First-principles data

Task: estimate the r²SCAN+D3(BJ) result for monoclinic TaSn2S2Se4 (space group Cm, No. 8).
Answer: volume 25.1 Å³/atom

Task: estimate the SevenNet-0 (machine-learned potential) result for tetragonal PuGa intermetallic (space group I4/mmm, No. 139) (+2.25% uniaxial strain along [110]) (remark: doubtful).
Answer: volume 22.9 Å³/atom